Calculated properties

- monoclinic ZrO2 [P21/c], F on O's site, charge +1, on the O site with 3 Zr at 2.05 to 2.16 Å, atom: Zr with 6 O at 2.05 to 2.24 Å and 1 F at 2.20 Å, 2.2 Å from the defect: HSE06 ΔSCF on r²SCAN geometries (remark: such values missed their lab check, which had only other elements) core-level Zr 3d binding-energy shift (relative to the perfect crystal) 0.51 eV
- HZO (HfZrO<sub>4</sub>) [No. 7], magnesium-on-hafnium substitution (Mg<sub>Hf</sub>), polar orthorhombic phase, Hf and Zr in alternate (001) planes, charge -2, atom: Zr with 7 O at 1.98 to 2.28 Å, 3.6 Å from the defect: PBEsol ΔSCF on r²SCAN geometries (remark: such values missed their lab check, which had only other elements) core-level Zr 3d binding-energy shift (relative to the perfect crystal) -0.44 eV